Calculated properties

According to HISS, monoclinic thallium tetrafluoroaluminate (C2/c, No. 15) has a HISS-predicted energy gap of 5.67 eV and a theoretical HISS minimum direct gap minus fundamental gap of 0.26 eV.